LiBe2PbGe in P4/nmm, #129
functional: DFT (r2SCAN)
remark: doubtful
density of states within about 0.2 eV of the Fermi level: 0.170 states/eV per atom

Zr3Se4Te2 in P-3m1, #164
functional: DFT-PBEsol
density of states within about 0.2 eV of the Fermi level: 0.250 states/eV per atom

V4Zn5 in I4/mmm, #139, +0.8% biaxial strain in the (001) plane
functional: DFT (LDA)
density of states within about 0.2 eV of the Fermi level: 0.626 states/eV per atom
energy relative to the unstrained cell: 0.552 meV/atom
mean in-plane stress, positive in tension: 1.343 GPa

WIrO6 in P4/mmm, #123, -1.2% uniaxial strain along [001]
functional: DFT-PBE
density of states within about 0.2 eV of the Fermi level: 0.377 states/eV per atom